Br6Ca2Hg (space group C2/m), neutral bromine vacancy (V_Br) (next to 1 Ca and 2 Hg), 27-atom cell, from the pure elements by r²SCAN+D3(BJ) → energy of formation 2.81 eV
FeNi2Rh (space group I4/mmm), neutral nickel on the iron site (Ni_Fe), 36-atom cell, from the pure elements by r²SCAN → energy of formation 0.61 eV
AlBi2LaO6 (space group R3), neutral oxygen vacancy (V_O) (3-fold site), 30-atom cell, from the pure elements by r²SCAN → energy of formation 3.62 eV
Ti2GaC (space group R-3m), neutral C interstitial, 64-atom cell, from the pure elements by PBEsol → energy of formation 1.27 eV
Cu2PdPt8 (space group P-1), neutral interstitial boron atom (B_i), 33-atom cell, from the pure elements by HSE06 (remark: doubtful: it includes the strain energy of another functional's geometry) → energy of formation -0.74 eV
Sc4CN (space group P2/m), neutral C-on-N antisite, 24-atom cell, from the pure elements by HSE06 (remark: doubtful: it includes the strain energy of another functional's geometry) → energy of formation 2.42 eV
In8IrO8 (space group I4/mmm), neutral interstitial carbon atom (C_i), 34-atom cell, from the pure elements by PBEsol → energy of formation 1.45 eV
MnPdO4 (space group P21/c), neutral Mn-on-Pd antisite, 36-atom cell, from the pure elements by PBEsol (remark: doubtful: it relaxed to a cell whose proportions differ from the given one's by over 8%) → energy of formation -3.94 eV